Simulation summary

Formula	System	Theory	Remark	Equilibrium charge state with EF = E_VBM of Al0.25Ga0.75N [e]	Stable charge state at the CBM of Al0.25Ga0.75N [e]
interstitial O near the interface of SiO2 with Al0.25Ga0.75N of either polarity	2.4 Å into the Al0.25Ga0.75N from interface 2, the N face, (000-1), of Al0.25Ga0.75N against SiO2, bonded to 2 Al + 2 Ga at charge +2, bonded to 2 Al + 1 Ga at charge -2	HISS	one site in one model; shallow levels aren't counted; includes a wider rearrangement of the stack; the defect moves or rebonds away from this site	2	-2